Randomly placed Cl atoms on Ru sites in RuAl in Pm-3m (11.8 per 100 lattice sites, or 24% of the Ru sites) was studied in r²SCAN on PBEsol geometries (remark: the lattice partly rebuilt itself on relaxing), where its approximate Ru share of the projected DOS at the Fermi level equals 91 %, its approximate Al share of the projected DOS at the Fermi level equals 5 % and its approximate Cl share of the projected DOS at the Fermi level equals 4 %.